According to HSEsol, chalcopyrite ZnSnP2 in I-42d has a calculated direct gap Eg,dir of 1.628 eV. In the lab, it shows a band gap of 1.45 eV (chalcopyrite). At the DFT (PBE) level, La3HgN in Pm-3m (1 GPa) shows an atomic volume of 26.4 Å³/atom.